{"compound": "gaseous Me2S2", "system": "name: dimethyl disulfide", "method": "ωB97M-V//ωB97X-D3(BJ)", "S-centred 3p character of the orbital holding the additional electron in the structurally relaxed anion [%]": 92, "r_rms (added-electron orbital, anion at its optimized geometry) [Å]": 2.1}
{"compound": "gaseous PdS", "system": "name: palladium monosulfide", "method": "ωB97M-V//ωB97X-D3(BJ)", "S-centred 3p character of the orbital holding the additional electron in the structurally relaxed anion [%]": 70, "Pd-centred 4d character of the orbital holding the additional electron in the structurally relaxed anion [%]": 27, "r_rms (added-electron orbital, anion at its optimized geometry) [Å]": 1.8}
{"compound": "gaseous AsS2", "system": "name: arsenic disulfide", "method": "ωB97M-V//ωB97X-D3(BJ)", "S-centred 3p character of the orbital holding the additional electron in the structurally relaxed anion [%]": 86, "As-centred 4p character of the orbital holding the additional electron in the structurally relaxed anion [%]": 7, "As-centred 4s character of the orbital holding the additional electron in the structurally relaxed anion [%]": 5, "r_rms (added-electron orbital, anion at its optimized geometry) [Å]": 1.9}
{"compound": "gaseous PtS2", "system": "name: platinum disulfide", "method": "ωB97M-V//ωB97X-D3(BJ)", "remark": "spin-contaminated", "S-centred 3p character of the orbital holding the additional electron in the structurally relaxed anion [%]": 72, "Pt-centred 5d character of the orbital holding the additional electron in the structurally relaxed anion [%]": 27, "r_rms (added-electron orbital, anion at its optimized geometry) [Å]": 1.9}
{"compound": "gaseous Ge(SMe)4", "system": "name: tetrakis(methanethiolato)germane", "method": "ωB97M-V//ωB97X-D3(BJ)", "S-centred 3p character of the orbital holding the additional electron in the structurally relaxed anion [%]": 52, "Ge-centred 4s character of the orbital holding the additional electron in the structurally relaxed anion [%]": 22, "Ge-centred 4p character of the orbital holding the additional electron in the structurally relaxed anion [%]": 19, "r_rms (added-electron orbital, anion at its optimized geometry) [Å]": 2.5}
{"compound": "gaseous Se(SH)2", "system": "name: bis(sulfanyl)selenium", "method": "ωB97M-V//ωB97X-D3(BJ)", "S-centred 3p character of the orbital holding the additional electron in the structurally relaxed anion [%]": 48, "Se-centred 4p character of the orbital holding the additional electron in the structurally relaxed anion [%]": 46, "r_rms (added-electron orbital, anion at its optimized geometry) [Å]": 2.3}
{"compound": "gaseous MoSF2", "system": "name: difluorosulfidomolybdenum", "method": "ωB97M-V//ωB97X-D3(BJ)", "S-centred 3p character of the orbital holding the additional electron in the structurally relaxed anion [%]": 54, "Mo-centred 4d character of the orbital holding the additional electron in the structurally relaxed anion [%]": 40, "r_rms (added-electron orbital, anion at its optimized geometry) [Å]": 1.8}